First-principles data

interfacial H interstitial, CoSi2(110) on Si(110), 1.59 x 10^14 cm^-2
functional: HSE06 hybrid DFT
remark: the contact is strongly strained; an idealized interface; the same calculation in r2SCAN failed its lab check
solute segregation energy ΔE_seg referenced to a bulk-like site in Si: -1.86 eV
E(solute at interface) − E(solute in bulk CoSi2): -0.78 eV
ΔE for impurity transfer (bulk Si → bulk CoSi2): -1.08 eV

hexagonal Nb2GaC(0001) grown on cubic MgS(100)
functional: r2SCAN+rVV10
shortest film–substrate distance: 2.65 Å
interface dipole potential: 2.70 eV